According to SevenNet-l3i5 (machine-learned potential), Co2NiSi6 (11-20) (P-3m1) (film 5.6 angstroms in thickness) has a surface energy of 1.56 J/m². According to PBEsol, Mg3Zn2HgO6 (100) (C2) (film 4.9 angstroms in thickness) has a surface energy of 1.16 J/m². According to r²SCAN+rVV10, ZrTi2 (11-20) (P-6m2) (film 11.7 angstroms in thickness) has a calculated band gap of 0.00 eV. At the PBEsol level, a 2D sheet of W2Te3S shows a calculated band gap of 1.19 eV. According to GFN1-xTB (tight binding), neutral Se on the Nb site (SeNb) in NbMoSe4 (P-6m2) (24-atom simulation cell) has a density of states within about 0.4 eV of the Fermi level of 0.459 states/eV per atom. At the PBE level, In4Sb3P (P-43m) shows an energy of mixing from InSb and InP in the F-43m structure of 34.63 meV/atom. At the MACE-MPA-0 (machine-learned potential) level, a neutral Al-site vacancy (VAl) (next to 6 Al, 3 Ni and 3 Pd) in PdNiAl3 (P3m1) (vs. pure elements, 30 atoms/cell) shows a formation energy of 2.21 eV. At the PBEsol level, a (10-10) film of GaAs (about 10 Å thick, with P for the outermost As) shows an electron affinity of 4.11 eV.